{"formula": "NH3 adsorbed on a (0001) ruthenium surface already carrying 2.5 acetylacetonate groups per square nanometer", "case": "1.59 nm² cell, acac: acetylacetonate", "xc": "rev-vdW-DF2", "remark": "this method missed its lab check on clean surfaces; the clean surface's cell may differ in width", "change in E_ads with respect to the pristine surface (positive = less strongly bound) [eV]": -0.37}
{"formula": "benzaldehyde adsorbed on Si(100)-(2×1), with one H on each dimer atom", "case": "coverage 0.85 per nm², reacted: C7H7O (with H from the surface, on Si)", "xc": "rev-vdW-DF2//r2SCAN+rVV10", "remark": "not checked against measurements; other products may be lower", "energy change on reactive adsorption of the gas-phase molecule (negative if exothermic) [eV]": -1.61}
{"formula": "substrate-free Hf0.5Zr0.5O2 film 8 cation layers thick, cut parallel to the (112) plane of the tetragonal P42/nmc crystal", "case": "indexed on a 3.6 × 3.6 × 5.2 Å cell, Hf and Zr in alternate planes, bare", "xc": "r2SCAN+rVV10", "remark": "not checked against measurements; the film left that phase as it relaxed, and what it became depends on the search", "vertical distance from cation layer 1 to cation layer 2, counted from the surface and averaged over the upper and lower faces [Å]": 1.302, "vertical distance from cation layer 2 to cation layer 3, counted from the surface and averaged over the upper and lower faces [Å]": 2.224, "vertical distance from cation layer 3 to cation layer 4, counted from the surface and averaged over the upper and lower faces [Å]": 1.489, "vertical distance from cation layer 4 to cation layer 5, counted from the surface and averaged over the upper and lower faces [Å]": 2.128}
{"formula": "InGaZnO4", "sg": "P2/m", "case": "Se on O's site, with its cations ordered, on the O site with 2 Ga + 2 Zn neighbours at a mean 2.03 Å, net spin 0 μB at charge +2 and 1 μB at charge +1", "xc": "r²SCAN", "remark": "one charge is never the lowest (negative U); one vibration describes it poorly; from an extrapolated curve; such values missed their lab check", "dimensionless Huang–Rhys coupling constant S for the defect relaxing in charge state +2 from its charge +1 geometry": 31, "dimensionless Huang–Rhys coupling constant S for the defect relaxing in charge state +1 from its charge +2 geometry": 110}
{"formula": "HNMe2 adsorbed on amorphous SiO2 with 4.1 OH per nm²", "case": "coverage 0.69 per nm², intact", "xc": "ωB97M-V//r2SCAN+rVV10", "remark": "the same calculation in r2SCAN+rVV10 missed its lab check; one small patch, and a learned potential made the glass; the surface is metastable, as it has a lower form; at best metastable, as a reacted form is lower in r2SCAN+rVV10", "adsorption energy E_ads (negative = exothermic) [eV]": -0.88}
{"formula": "extra sodium atom in organosilicate glass (SiCOH) in which every Si bears one methyl group", "case": "charge 0, mean over cells' lowest sites", "xc": "HSE06 on r2SCAN geometries", "remark": "not checked against measurements; the glass is a bond-switching model", "solution energy relative to a free sodium atom [eV]": 0.11}
{"formula": "gas-phase dissociative electron attachment e⁻ + Sn(OH)(dmap) → Sn(dmap)⁻ (rearranged) + OH", "case": "dmap: 1-dimethylamino-2-propoxo", "xc": "PBE0-D3(BJ)//ωB97X-D3(BJ)", "remark": "not checked against measurements", "minimum energy thermochemically required for the reaction at 0 K [eV]": 3.64}
{"formula": "the reaction NH* → H* + N* on Mo(110) precovered with 7.1 NH per nm²", "case": "1.12 nm² cell", "xc": "harmonic transition-state theory on r2SCAN+rVV10//rev-vdW-DF2", "remark": "the same calculation in rev-vdW-DF2 missed its lab check on clean surfaces' barriers; the layer has a lower arrangement that the search missed; the layer rearranges into a higher form than its reference, and a lower one may exist; the search may have missed a lower arrangement of the layer", "log10 of the site-normalized backward rate constant in s⁻¹ at unit coverages, 300 °C": -0.3}
{"formula": "a-Si3N4 with an areal density of 4.3 per nm² for NH2 and 4.3 per nm² for NH", "case": "reaction N-H* + Hf(MeCp)2Me2 → N-Hf(MeCp)2Me* + CH4 (Hf(MeCp)2Me2 = dimethylbis(methylcyclopentadienyl)hafnium) at a full inhibitor layer of acetylacetone (enol) (bound by Hacac + NH2* → C5H7O2* + NH3; 3.4 per nm²), less one molecule per cell,, 1.16 nm² cell, gas at 10 Pa", "xc": "transition-state theory on rev-vdW-DF2//r2SCAN+rVV10", "remark": "not checked against measurements; a spectator ligand has slipped on or left its metal; its edge-sharing tetrahedra may be unusually reactive; one patch of a glass that a learned potential made; the slab has a lower form; with estimated vibrations", "common logarithm of the rate coefficient for the reverse process (per second) at 250 °C": 6.5}
{"formula": "fluorinated wurtzite ZnO(10-10) with 11.9 F/nm²", "case": "ligand transfer F* + HCOOH → HCOO* + HF, which hands HCOO to a top Zn atom (originally bonded to 4 F and 1 O), 1.34 nm² cell", "xc": "ωB97M-V//r2SCAN+rVV10", "remark": "not checked against measurements; the surface is metastable, as it has a lower form", "adsorption energy of the unreacted molecule (negative = exothermic) [eV]": -1.12, "overall reaction energy, separated reactants to separated products [eV]": -0.15, "reaction energy before product desorption, relative to the separated reactants [eV]": -0.62, "E_des of the gaseous product [eV]": 0.46}
{"formula": "HF/a-HfO2 (coverage 15.1 nm⁻², clean starting surface)", "case": "removal of one surface atom as H2O(g), 1.20 nm² cell", "xc": "HSE06//r2SCAN+rVV10", "remark": "not checked against measurements; a rebuilt layer, which a real surface needn't reach; an upper bound; one patch of a glass that a learned potential made", "E_removal (easiest site found, any ligands from the surface) [eV]": 0.66}
{"formula": "gas-phase dissociative ionization e⁻ + AlEt2Cl → AlEt2⁺ + Cl + 2 e⁻", "xc": "B2GP-PLYP-D3(BJ)//ωB97X-D3(BJ)", "remark": "not checked against measurements", "minimum energy thermochemically required for the reaction at 0 K [eV]": 11.21}
{"formula": "fcc Au", "case": "platinum–vacancy pair moving on the gold sublattice, path: the lowest for long-range travel", "xc": "RPBE", "remark": "a rival form or path lies close; the same calculation in PBEsol missed its lab check", "volume of migration, defined as +∂Em/∂p [Å^3]": 4.0, "minimum ∂Em/∂ε_biax over orientations, (111) plane, tensile strain positive [meV/%]": -26, "biaxial strain sensitivity of the activation energy for migration, (111) plane, tension positive, signed maximum over orientations [meV/%]": -9, "minimum strain derivative of the migration barrier over orientations, uniaxial stress along [100] (tensile strain positive) [meV/%]": -54, "largest (most positive) strain coefficient of the migration energy among orientations, under uniaxial tension along [100] [meV/%]": 24}
{"formula": "appearance of F⁺ from gaseous TaF2(NH2) under electron impact (co-products: TaF(NH2) + 2 e⁻)", "xc": "CCSD(T)//ωB97X-D3(BJ)", "remark": "not checked against measurements; a ground state's spin is unsure", "minimum energy thermochemically required for the reaction at 0 K [eV]": 23.88}
{"formula": "oxygen vacancy with incorporated nitrogen near the interface of amorphous SiO2 on amorphous InGaZnO4, model 2", "case": "5.7 Å into the amorphous SiO2 from interface 1", "xc": "TASK", "remark": "one site in one model; the same calculation in HSE06 missed its lab check", "(0/-1) charge transition level above the a-InGaZnO4 VBM [eV]": 1.66}
{"formula": "rocksalt MgO/BeO (110) superlattice", "case": "3 and 1 cation planes in turn, stress-free, space group Pm", "xc": "r2SCAN+rVV10", "remark": "not checked against measurements", "Be effective coordination number": 3, "Δr_max(Be) from the ideal site [Å]": 0.91, "Δr_max(O) from the ideal site [Å]": 0.23}